crystal	symmetry	functional	remark	result	lab value
Fe8P	R-3, no. 148	r2SCAN	-	ρ_calc 7.64 g/cm^3; energy relative to the most stable decomposition products 24 meV/atom; cohesive energy 4.62 eV per atom; density of states at the Fermi level 0.57 per eV per atom	-
AlRuO4	I41md	r2SCAN	-	ρ_calc 5.44 g/cm^3; energy relative to the most stable decomposition products -11 meV/atom; cohesive energy 5.53 eV per atom	-
Cd(OH)2	P-3m1	r2SCAN+D3	-	ρ_calc 4.99 g/cm^3; energy relative to the most stable decomposition products -23 meV/atom	density = 4.79 g/cm³ (given as specific gravity)
BaMgSi	P-62m, no. 189	r2SCAN	-	formation energy -0.33 eV per atom	-
PbF2	Cmcm	PBE	-	formation energy -2.25 eV per atom	PbF2 (alpha, Pnma): formation enthalpy = -676.97 kJ/mol (298.15 K)
KFePdF6	Pmma, no. 51	HSE06	-	cell volume per atom 15.2 Å³/atom	-
MoRh2B2	Cc	r2SCAN	-	formation energy -0.34 eV per atom	-
K4Ni3F12	I4/mmm	r2SCAN+U	the magnetic order is undecided	maximum local moment m_max 1.43 Bohr magnetons; saturation magnetisation μ_0M_s 0.00 T; magnitude of the spin polarisation P at the Fermi energy 0.0 %; energy change from FM to the most stable non-FM ordering -3.9 meV per magnetic atom	-